Computed values

[RPBE on rescaled rev-vdW-DF2 geometries] outward diffusion of O at the Ru(10-11) surface, the most weakly bound atom of an adsorbed layer of 10.6 O atoms/nm² (7 per cell), with the others left on the surface, from its most stable site 2.15 to 4.3 Å deep to that up to 2.15 Å deep (remark: not checked against measurements): overall barrier (without zero-point energy) = 1.42 eV
[RPBE//r2SCAN+rVV10] m-ZrO₂(001) with a bridging OH density of 7.5 nm⁻², etch step *Zr + *OH + HCl(g) + H2O(g) → *Zr-Cl + H2O(g) + H2O(g) (HCl turning OH into H2O, with H2O as the proton's relay), 1.07 nm² cell (remark: not checked against measurements; a better way to the gas may need less; no saddle was found): overall barrier (largest rise from any state to a later one, desorption included) = 0.65 eV